DFT results

formula & case & theory & remark & mean energy of the second-lowest majority-spin Ce f level in the conduction band (above the valence band edge) [eV] & bottom of the second-lowest majority-spin Ce f level in the conduction band (above the valence band edge) [eV] & top of the second-lowest majority-spin Ce f level in the conduction band (above the valence band edge) [eV] & filling of the second-lowest majority-spin Ce f level in the conduction band [%] & share on Ce of the second-lowest majority-spin Ce f level in the conduction band [%] \\
\hline
cerium-doped In2O3 (Ia-3) with [Ce_In] = 1.9×10²¹ cm⁻³ (6.25% of that sublattice) & neutral impurity under periodic boundary conditions, site surrounded by 6 O, site-symmetry group 2, cell held at the undoped r2SCAN lattice, without spin-orbit coupling & r2SCAN meta-GGA & not checked against measurements; another form is close in energy, and other methods may prefer it; dopant states pin the Fermi level, so the carrier count is an estimate & 4.22 & 3.91 & 4.64 & 0.0 & 89 \\